Calculated properties

| crystal | space group | case | theory | result |
|---|---|---|---|---|
| Ta2Nb | P4/nmm | - | PBEsol | lowest optical phonon at the zone centre (negative if imaginary) 52.54 cm⁻¹ |
| AgCuIn2Te4 | I-42m | -2% biaxial strain in the (001) plane | PET-OMat-S (machine-learned potential) | lowest optical phonon at the zone centre (negative if imaginary) 35.65 cm⁻¹ |
| Al2In2PAsSb2 | Fmm2 | - | PET-OMat-S (machine-learned potential) | lowest optical phonon at the zone centre (negative if imaginary) 53.20 cm⁻¹ |
| InGa2AlAs4 | Amm2 | -3% axial strain along [100] at fixed cross-section | HSE06 | lowest optical phonon at the zone centre (negative if imaginary) 48.03 cm⁻¹ |
| Rb2Li2ThO4 | C2/m | (010) in-plane biaxial strain of +2.25%, no out-of-plane cell relaxation | r2SCAN+D3(BJ)-ATM | lowest optical phonon at the zone centre (negative if imaginary) 39.38 cm⁻¹; mean electronic relative permittivity 3.181; long-wavelength refractive index (mean over directions) 1.784 |
| Ti3W5 | Pmm2 | - | PET-OMAD-S (machine-learned potential) | lowest optical phonon at the zone centre (negative if imaginary) 110.0 cm⁻¹ |
| β-gold monoselenide | C2/m | +1.5% axial strain along [001] at fixed cross-section | rVV10 | lowest optical phonon at the zone centre (negative if imaginary) 51.98 cm⁻¹ |
| MgZn4Se2Te3 | R3m | - | r2SCAN | lowest optical phonon at the zone centre (negative if imaginary) 28.71 cm⁻¹ |
| In2Ga2PSb3 | Cm | at 3 GPa | PBEsol | lowest optical phonon at the zone centre (negative if imaginary) 30.18 cm⁻¹ |
| MgHfN2 | R-3m | - | r2SCAN | lowest optical phonon at the zone centre (negative if imaginary) 162.8 cm⁻¹ |
| Ti3NbPd8 | C2/m | - | PBEsol | lowest optical phonon at the zone centre (negative if imaginary) 44.39 cm⁻¹ |
| ZnAlBS4 | I-4 | - | SevenNet-0 (machine-learned potential) | lowest optical phonon at the zone centre (negative if imaginary) 101.3 cm⁻¹ |
| Ga2Al3PAs4 | R3m | - | PBEsol | lowest optical phonon at the zone centre (negative if imaginary) 48.77 cm⁻¹ |
| WCl6 | R-3 | at 4 GPa | HSE06+D3 | lowest optical phonon at the zone centre (negative if imaginary) 96.28 cm⁻¹ |
| F | Fmmm | at 2 GPa | SevenNet-0+D3(BJ) (machine-learned potential) | lowest optical phonon at the zone centre (negative if imaginary) 136.4 cm⁻¹ |
| W3Mo3Pt2 | P-4m2 | - | PBEsol | lowest optical phonon at the zone centre (negative if imaginary) 104.6 cm⁻¹ |